{"formula": "hexagonal Zr2PbB2", "sg": "P-6m2", "xc": "PBEsol", "compression modulus [GPa]": 150}
{"formula": "hexagonal CaSiTeO6", "sg": "P-6c2", "xc": "r2SCAN", "compression modulus [GPa]": 130}
{"formula": "trigonal PbTa2O6", "sg": "P-31m", "xc": "r2SCAN", "compression modulus [GPa]": 107}
{"formula": "triclinic V9Te8", "sg": "P1", "xc": "r2SCAN+rVV10", "compression modulus [GPa]": 50}
{"formula": "orthorhombic ZrTa2C", "sg": "Cmmm", "xc": "r2SCAN", "compression modulus [GPa]": 188}
{"formula": "hexagonal CsPd3GeSi", "sg": "P-6m2", "xc": "r2SCAN", "compression modulus [GPa]": 84}
{"formula": "Sr2ZnO3", "sg": "Immm", "xc": "r2SCAN+U", "compression modulus [GPa]": 103}
{"formula": "orthorhombic Zr6Ni7Sn6", "sg": "C222", "xc": "r2SCAN", "compression modulus [GPa]": 136}
{"formula": "tetragonal Zn5S3F4", "sg": "P-4m2", "xc": "r2SCAN+rVV10", "compression modulus [GPa]": 83}
{"formula": "orthorhombic Sc2SnSe4", "sg": "Pnma", "xc": "r2SCAN+rVV10", "compression modulus [GPa]": 55}
{"formula": "beta-ZnC2O4", "xc": "r2SCAN", "compression modulus [GPa]": 55}
{"formula": "orthorhombic HfSi", "sg": "Cmcm", "xc": "PBEsol", "compression modulus [GPa]": 162}
{"formula": "cubic ScAl31N32", "sg": "P-43m", "xc": "r2SCAN", "compression modulus [GPa]": 207}
{"formula": "Tl2Pb2S3", "sg": "R-3m", "xc": "r2SCAN+rVV10", "compression modulus [GPa]": 36}
{"formula": "orthorhombic Hf8N", "sg": "Pnnm", "xc": "r2SCAN", "compression modulus [GPa]": 126}
{"formula": "monoclinic Ti24Ta2O53", "sg": "C2", "xc": "r2SCAN+U", "compression modulus [GPa]": 199}